Calculated properties

compound  case  functional  remark  standard deviation over sites of the formation energy (charge +2) [eV]
O-site vacancy in an amorphous InGaZnO4 model cooled at 3 K/ps  EF − E_CBM = 0, Δμ = 0 with respect to ½O2  HISS  a learned potential made the glass; not checked against measurements  0.84